First-principles data

CrInCN (space group P4/mmm, no. 123) by PBE → DOS within ~0.2 eV of EF 0.500 states/eV per atom, average band velocity magnitude at EF 3.766 10⁵ m/s, spin polarization near EF 53.53 %, maximum spin magnetic moment on a single atom 2.613 μ_B
Ge-IV, 2.5 GPa by PBEsol → DOS within ~0.2 eV of EF 0.208 states/eV per atom
AlCu6Ir (space group R-3m, no. 166) by r2SCAN → DOS within ~0.2 eV of EF 0.488 states/eV per atom
KGeAsF2 (space group P-6m2), at 1.5 GPa by PBEsol → DOS within ~0.2 eV of EF 0.359 states/eV per atom
VPtRu3Si5 (space group P4mm, no. 99) by r2SCAN → DOS within ~0.2 eV of EF 0.337 states/eV per atom
Li4Na2HgPb (space group P4/mmm), +1.6% biaxial strain in the (001) plane, other dimensions held by PBE+D3(BJ)+SOC → DOS within ~0.2 eV of EF 0.410 states/eV per atom
Fe2BaS4 (space group I4/m, no. 87), under uniaxial strain of -1.5% in the [001] direction, other dimensions fixed by LAK (remark: doubtful: the average over energy may be far from the value at the Fermi level itself, and can even change the other way) → DOS within ~0.2 eV of EF 0.682 states/eV per atom
Hf2CSi (space group R-3m, no. 166), shear strain of +2.25% between the [11-20] and [0001] directions by PBE → DOS within ~0.2 eV of EF 0.366 states/eV per atom, strain energy Es 2.013 meV atom⁻¹, stress in shear 1.818 GPa
Ga (space group I-43d, no. 220), +3% strain applied along the [110] axis by LDA → DOS within ~0.2 eV of EF 0.438 states/eV per atom
antiperovskite SnCo3C (space group Pm-3m, no. 221), +2.4% biaxial strain parallel to (001) by PBE → DOS within ~0.2 eV of EF 0.771 states/eV per atom, spin polarization near EF -26.97 %, maximum spin magnetic moment on a single atom 0.707 μ_B, strain energy Es 14.64 meV atom⁻¹, mean in-plane normal stress in the tension-positive convention 8.320 GPa
Co2CrTiSb2 (space group R3m, no. 160) by PBEsol → DOS within ~0.2 eV of EF 0.558 states/eV per atom, spin polarization near EF 99.96 %, maximum spin magnetic moment on a single atom 2.431 μ_B
MoZrGeSi3 (space group Amm2, no. 38), keeping the WMoGeSi3 lattice by PBE → DOS within ~0.2 eV of EF 0.378 states/eV per atom
ErLiSe2 (space group R-3m, no. 166) by PBEsol (remark: doubtful) → DOS within ~0.2 eV of EF 0.960 states/eV per atom, spin polarization near EF -77.85 %
PtSi (space group F-43m, no. 216) by PBEsol → DOS within ~0.2 eV of EF 0.403 states/eV per atom, average band velocity magnitude at EF 9.570 10⁵ m/s, E − E(Pnma) 377.3 meV atom⁻¹
Nb2SeS (space group P-6m2, no. 187) by PBEsol → DOS within ~0.2 eV of EF 0.740 states/eV per atom, average band velocity magnitude at EF 4.500 10⁵ m/s
PVO3 (space group P4mm, no. 99), 5 GPa by LDA+U → DOS within ~0.2 eV of EF 0.348 states/eV per atom, spin polarization near EF 51.68 %, maximum spin magnetic moment on a single atom 1.218 μ_B
Cd2Bi2Te5 (space group P-3m1), -0.75% uniaxial strain along [1-100] by LDA (remark: doubtful) → DOS within ~0.2 eV of EF 0.076 states/eV per atom
PbSnBa2O6 (space group P4/mmm, no. 123), -2% biaxial strain parallel to (100) by PBE+D3(BJ) (remark: doubtful) → DOS within ~0.2 eV of EF 0.021 states/eV per atom
Pt2Mo-type Ni2V (space group Immm, no. 71), under uniaxial strain of -3% in the [010] direction, other dimensions fixed by PBEsol → DOS within ~0.2 eV of EF 0.818 states/eV per atom, average band velocity magnitude at EF 3.506 10⁵ m/s, strain energy Es 11.01 meV atom⁻¹, tension-positive uniaxial stress -10.41 GPa
ZnSiN2 (space group P-6m2, no. 187) by vdW-DF-cx → DOS within ~0.2 eV of EF 0.263 states/eV per atom, average band velocity magnitude at EF 5.068 10⁵ m/s
Ni2FeCr (space group P4mm, no. 99) by PBE → DOS within ~0.2 eV of EF 1.035 states/eV per atom, average band velocity magnitude at EF 2.757 10⁵ m/s, spin polarization near EF -6.00 %, maximum spin magnetic moment on a single atom 2.224 μ_B
CrWB2 (space group Amm2), +2.4% biaxial strain in the (100) plane by PBE → DOS within ~0.2 eV of EF 0.683 states/eV per atom, average band velocity magnitude at EF 3.670 10⁵ m/s, strain energy Es 20.32 meV atom⁻¹, mean in-plane normal stress in the tension-positive convention 13.52 GPa
Nb2SC MAX phase by LAK → DOS within ~0.2 eV of EF 0.384 states/eV per atom
hexagonal WN (space group P-6m2, no. 187), -1.6% biaxial strain parallel to (0001) by revPBE → DOS within ~0.2 eV of EF 0.500 states/eV per atom, average band velocity magnitude at EF 7.387 10⁵ m/s